DFT results

β-Si3N4(0001) with 6.0 NH2 and 6.0 NH per nm², surface N atom (bonded to H and 2 Si; donating an H bond to N; 1.5 Å below the surface's top heavy atom; one of 9 alike) by r2SCAN on r2SCAN+rVV10 geometries → net Bader charge of the nitrogen atom in the ground state -2.00 e, atoms-in-molecules (AIM) charge on N with the core vacancy present and its charge counted -1.57 e